Calculated properties

At the vdW-DF3-opt1 level, BaSrCa2Sn2 (Pmn21) (remark: doubtful: it includes the strain energy of another functional's geometry) shows an alloy formation enthalpy from the Pnma parent compounds BaCaSn and SrCaSn of 3.166 meV per atom.